Sn2Ag (space group Fm-3m, no. 225), (111) biaxial strain, ε = -0.8% by vdW-DF (remark: doubtful) -> electronic density of states near the Fermi level (within about 0.2 eV) 0.577 states/eV per atom, average band velocity magnitude at EF 9.563 10⁵ m/s
GaCd2AgO4 (space group Pmn2_1, no. 31) by DFT-r2SCAN (remark: without LO-TO splitting) -> highest-frequency Γ mode without LO–TO splitting 650 cm-1
In3Ga2P2Sb3 (space group R3m), +0.5% uniaxial strain along [0001] by DFT-PBEsol (remark: without LO-TO splitting) -> highest-frequency Γ mode without LO–TO splitting 309 cm-1
half-Heusler PbAuSc by DFT-HSE06 -> calculated lowest direct bandgap 0.537 eV